Calculated properties

DFT (r2SCAN) predicts that SnSe$_{2}$O$_{6}$ in P2$_{1}$/c (remark: without LO-TO splitting) has a maximum zone-center phonon frequency (no LO-TO splitting) of 888 cm⁻¹.
DFT (r2SCAN) gives MgZnK2F6 in Fm-3m a cell volume per atom of 12.9 Å3/atom.